DFT-PBEsol predicts that PrBa2SbO6 (space group R-3, no. 148) has a magnetization M of 0.2 μ_B/atom. HISS gives the (010) surface of GdSi (space group Pnma) (3.8 Å film) a magnetization M of 3.5 μ_B/atom. DFT (LDA) gives Co2IrNi3GeSi5 (space group Pmm2) a magnetization M of 0.1 μ_B/atom. DFT-PBEsol predicts that FeY2C2 (space group C2/m, no. 12) has a magnetization M of 0.1 μ_B/atom.